* rhombohedral InGa2Al3Sb6 in R3, No. 146: DFT (PBEsol) incompressibility 51 GPa
* trigonal Na3ClBr2 in P-3m1, No. 164: r2SCAN meta-GGA incompressibility 24 GPa